DFT results

We ran AM05 on BeZn2S3 in Imm2 and found that its calculated Eg is 2.90 eV.